DFT results

Task: estimate the hybrid DFT (HSE06) result for a 2D sheet of CdZn2Se3.
Answer: calculated max. energy gap near EF 3.180 eV and calculated gap between the highest occupied and lowest unoccupied levels 3.180 eV

Q: What does DFT (PBEsol) give for Nb3C2 [C2/m]?
A: The electronic DOS in a window of about ±0.4 eV centered on the Fermi energy is 0.416 states/eV per atom.

Task: estimate the r²SCAN+D3(BJ) result for a 2D sheet of V2Se3 [C2/m] (2 layers).
Answer: mean nearest-neighbor separation 2.458 Å, out-of-plane distance between the outermost atoms 10.94 Å and average spacing between adjacent layers 6.509 Å

Task: estimate the DFT (r2SCAN) result for Mg2Sc3Ag [P4/mmm].
Answer: calculated bandgap energy 0.00 eV

Task: estimate the vdW-DF2 result for a film with its surfaces parallel to the (110) planes of LiCaCoH6 (about 9 Å thick).
Answer: calculated bandgap energy 2.02 eV

Q: What does vdW-DF2 give for a neutral O vacancy (2-fold site) in MnCu2O5 [C2/m] (32-atom cell, from the pure elements) (remark: doubtful: it includes the strain energy of another functional's geometry)?
A: The formation energy E_f is 3.00 eV.

Q: What does DFT (PBEsol) give for Ti3SnN [Cmcm]?
A: The cell parameter a is 3.096 Å, the unit cell dimension b is 11.27 Å and the lattice parameter c is 8.373 Å.

Task: estimate the MACE-MPA-0 (machine-learned potential) result for Zn substituting for Al in Fe2CoAl [Pmmm] (1 in 8).
Answer: substitutional energy 1.17 eV

Task: estimate the hybrid DFT (HSE06) result for the (100) surface of BaInAlTe4 [P4/nbm] (12.8 Å film).
Answer: mean nearest-neighbor separation 2.795 Å, height difference between the highest and lowest nuclei in the film 11.68 Å and closest atom–atom distance 2.624 Å

Task: estimate the hybrid DFT (HSE06) result for the (010) surface of CoPTe [P21/c] (11.5 Å film).
Answer: electron affinity χ 4.62 eV

Q: What does DFT (r2SCAN) give for RuIrCo4 [Amm2]?
A: The magnetization M is 1.19 Bohr magnetons per atom.

Task: estimate the hybrid DFT (HSE06) result for barium replacing rubidium (Ba_Rb) (site 1 of 2) in RbCl (rubidium chloride) [R3m] (1 in 14) (remark: doubtful).
Answer: net spin magnetization integrated over the cell 1 μ_B

Q: What does DFT (PBEsol) give for selenium replacing nitrogen (Se_N) in wurtzite aluminum nitride [P6_3mc] (1 in 24)?
A: The substitutional energy is 5.78 eV.

Q: What does DFT (r2SCAN) give for a neutral vacant platinum site (Va_Pt) in IrPt [P4/nmm] (32-atom cell)?
A: The electronic DOS in a window of about ±0.4 eV centered on the Fermi energy is 1.087 states/eV per atom.

Task: estimate the hybrid DFT (HSE06) result for a neutral O vacancy in Sc3InO [Pm-3m] (35-atom cell).
Answer: electronic DOS in a window of about ±0.4 eV centered on the Fermi energy 0.629 states/eV per atom

Q: What does hybrid DFT (HSE06) give for the (001) surface of ScGe [I41/amd] (10.0 Å film) (remark: doubtful: it includes the strain energy of another functional's geometry)?
A: The surface energy is 1.07 J/m^2.

Q: What does optB88-vdW give for a neutral In vacancy (10-fold site) in Sr2In3 [Fdd2] (30-atom cell)?
A: The electronic DOS in a window of about ±0.4 eV centered on the Fermi energy is 0.585 states/eV per atom.

Task: estimate the DFT (PBEsol) result for the (100) surface of HfAg3 [P4/nmm] (8.0 Å film).
Answer: surface energy 1.52 J/m^2

Q: What does r²SCAN+SOC give for Nb2PtRh5 [Fmm2] (close pair)?
A: The energy change ΔE on forming the pair from isolated defects is 0.106 eV.

Task: estimate the DFT (r2SCAN) result for bromine replacing fluorine (Br_F) (site 2 of 3) in CaCrF5 [C2/c] (1 in 20).
Answer: net spin magnetization integrated over the cell 12 μ_B and maximum site-projected spin moment 2.525 μ_B

Q: What does DFT (PBEsol) give for Mg6STe4Se [C2] (remark: doubtful)?
A: The CBM effective mass is 0.24 mₑ.

Task: estimate the DFT (PBEsol) result for a neutral vacant nitrogen site (Va_N) (next to 3 Mg and 3 Mo) in ordered Mg0.5Zn0.5MoN2 [P-3m1] (32-atom cell, from the pure elements).
Answer: formation energy E_f 3.61 eV

Q: What does DFT (PBEsol) give for the (100) Hf5CN4 surface [C2/m] (13.9 Å film)?
A: The surface energy is 2.83 J/m^2.

Task: estimate the hybrid DFT (HSE06) result for Cu2SiSe3 [Cmc2_1].
Answer: cell parameter a 11.64 Å, unit cell dimension b 6.773 Å, lattice parameter c 6.403 Å, crystallographic density Dx 5.161 g/cm3, mean nearest-neighbor separation 2.314 Å and average nearest-neighbor distance around Si (CN = 4) 2.304 Å
Experimentally, Cu2SiSe3 (β, monoclinic, Cc) has a density of 5.15 g/cm³.

Task: estimate the r²SCAN+D3(BJ)-ATM result for the (110) B2 ScZn surface (11.7 Å film).
Answer: surface energy 1.62 J/m^2

Task: estimate the DFT (r2SCAN) result for a (110) slab of GaAsO4 (gallium arsenate) [C222_1] (5.0 Å film).
Answer: mean nearest-neighbor separation 1.715 Å, height difference between the highest and lowest nuclei in the film 2.423 Å and closest atom–atom distance 1.680 Å

Q: What does r²SCAN+rVV10 give for HfZr2Rh2NiAl3 [Amm2]?
A: The heat of formation is -0.84 eV atom⁻¹.

Q: What does BEEF-vdW give for the (010) FeNiSe4 surface [P2_1/c] (11.6 Å film)?
A: The WF is 4.96 eV.

Task: estimate the DFT (LDA) result for a 2D sheet of V2O5 (vanadium pentoxide) [C2/m] (1 layer).
Answer: VBM depth below vacuum 8.96 eV

Task: estimate the DFT (r2SCAN) result for cobalt replacing nickel (Co_Ni) (next to 3 Cu and 9 Ni) in NiCu [R-3m] (6.25% Co) (remark: doubtful: the k-mesh, or the interpolation on it, may be too coarse).
Answer: net spin magnetization integrated over the cell 9.758 μ_B

Task: estimate the DFT (r2SCAN) result for a film with its surfaces parallel to the (10-10) planes of AuGa (about 10 Å thick).
Answer: WF 4.29 eV

Task: estimate the PET-MAD-S 1.6 (machine-learned potential) result for the (100) TaMo surface [C2/m] (15.9 Å film).
Answer: surface energy 3.10 J/m^2